O6Pt2Te (P31m) / DFT (r2SCAN) / K0 68 GPa
In2PdSe4 (R-3m) / r2SCAN+rVV10 / theoretical density 5.91 g/cc / E_hull (compound itself excluded from the hull) 67 meV atom⁻¹ / cohesive energy (E_coh) 3.46 eV/atom / electronic DOS g(EF) 0.28 per eV per atom